DFT results

Crystal	Space group	Theory	Result
elpasolite Cs2KAlF6	-	HSE06	computed smallest direct gap 9.41 eV
Li5H4F	R3m	r²SCAN	high-frequency dielectric constant ε∞ (r2SCAN) 2.73